crystal	space group	theory	remark	result	experiment
SrMgHg2	Fm-3m	r2SCAN, for the best-conducting or the mean polarisation	-	energy ħω_pl of the lowest plasma resonance (highest-conductivity or mean polarisation) 7.21 eV	-
tetragonal NaAlSnSe4	I-4	hybrid DFT (HSE06)	-	calculated bandgap 3.14 eV	-
tetragonal Na3BeF5	P4/nmm	DFT (r2SCAN)	-	net magnetic moment μ 0.00 μB per atom	-
As4Te3S3	P21/m	r2SCAN+rVV10	-	net magnetic moment μ 0.00 μB per atom	-
rhombohedral TiS2 (titanium(IV) sulfide)	R-3m	r2SCAN+rVV10, harmonic	-	r2SCAN wavenumber of the lowest Γ-point optical phonon (negative when imaginary) 131 1/cm; r2SCAN frequency of the highest-lying Γ phonon before the LO-TO correction 378 1/cm; lowest cell-doubling phonon frequency (r2SCAN, negative if imaginary) -53 1/cm; frequency of the most unstable phonon mode from r2SCAN (negative, or 0 if all modes are stable) -53 1/cm; highest phonon frequency calculated with r2SCAN 399 1/cm	-
rhombohedral ZnGeP2S6	R3	r2SCAN with independent particles and HSE06's gap, where absorption reaches 1 per μm	by direct transitions alone, 0.57 eV above the indirect gap	photon energy at which the absorption coefficient reaches 1 μm⁻¹ 3.13 eV	-
Na2Al2O(BO3)2	C2	DFT (r2SCAN)	-	crystal density 2.52 g/cm³; ΔE vs. competing phases 12 meV per atom; E_coh 5.97 eV/atom	Na2Al2O(BO3)2 (trigonal, P-31c): density 2.532 g/cm³ (powder, calculated from X-ray cell, X-ray Rietveld refinement)
monoclinic LuSc(BO3)2	P21/c	DD-r2SCANH with spin-orbit coupling	-	E_g^dir − E_g (DD-r2SCANH) 0.00 eV	-